{"formula": "β-Si3N4(0001) (6.0 NH2/nm², 6.0 NH/nm²)", "case": "surface N atom (bonded to 2 Si, and to Hf of the adsorbate; 1.4 Å below the adsorbate-free surface's top heavy atom) beside the adsorbed product of the step Hf-N-H* + TiCl4 → Hf-N-TiCl3* + HCl (earlier: HfCl4 binds at N-H and loses Cl as HCl, then NH3 replaces the grafted group's Cl with NH2, releasing HCl (three times)), adsorption density 0.67 nm⁻²", "xc": "HSE06 ΔSCF on r2SCAN+rVV10 geometries", "remark": "its lab check passed, but had no case like this; the product may have lower forms", "N 1s core-level binding energy (CLBE, from the surface's pre-adsorption vacuum level, aligned to one measured peak) [eV]": 399.83, "N 1s chemical shift referenced to the substrate's own N 1s line [eV]": -0.61}